Calculated properties

| Compound | Space group | Case | Theory | Remark | Result |
|---|---|---|---|---|---|
| PbSnS2 | P-1 | Sb substituting for Sn, 1 in 8 | DFT-PBEsol | doubtful | substitution energy 0.85 eV |
| Fe5Pt3PdNi | P4mm, tetragonal | (110) facet, 3.8 Å film | DFT (r2SCAN) | - | spin polarisation near the Fermi level -60.88 %; largest spin moment on one atom 3.426 μB |
| MgSc3Ni2 | P4/mmm, tetragonal | (110) facet, 6.7 Å film | DFT (LDA) | doubtful | density of states within about 0.2 eV of the Fermi level 0.798 states/eV per atom |
| BaIrAs2 | Cmcm, orthorhombic | - | r2SCAN+D3(BJ) | - | density of states within about 0.2 eV of the Fermi level 0.371 states/eV per atom |
| NbW6Mo5 | Immm, orthorhombic | (001) facet, 6.7 Å film | DFT (r2SCAN) | - | mean distance to the nearest neighbour 2.687 Å; distance between the film's outermost nuclei 4.398 Å; shortest distance between two atoms 2.671 Å |
| Ti5V3C2N2 | Cm, monoclinic | silicon at the carbon position (Si_C) (next to 3 Ti and 3 V), 1 in 4 | DFT (r2SCAN) | - | substitution energy 3.18 eV |
| Cd2SSe | P-4m2, tetragonal | tellurium at the selenium position (Te_Se), 1 in 8 | r2SCAN+D3(BJ) | - | substitution energy 0.57 eV |
| Sr4O3F2 | C2/m, monoclinic | (001) facet, 15.3 Å film | hybrid DFT (HSE06) | - | electron affinity 0.99 eV |